Formula & Space group & Functional & Atomic volume [Å³ per atom] \\
\hline
tetragonal Nb₅Al₃ & I4/mcm & r2SCAN+rVV10 & 17.1 \\
rhombohedral TiVO₃ & R3̄ & r²SCAN & 10.3 \\